{"compound": "cubic copper (Cu)", "space_group": "Fm-3m, No. 225", "system": "molybdenum impurity atom on the (111) facet, unreconstructed, with the A step (close-packed, with a square microfacet), on the vicinal (557) surface with terraces 12.4 Å wide, one Mo per 7.6 Å of step, with Mo in place of a top-layer Cu atom at the step's foot", "method": "PBEsol", "vertical position with respect to the bulk-terminated step edge (positive upward) [angstrom]": -1.91, "in-plane offset Δx from the unrelaxed step edge in the step-down direction [angstrom]": 1.52, "shortest Mo-Cu interatomic distance [angstrom]": 2.52}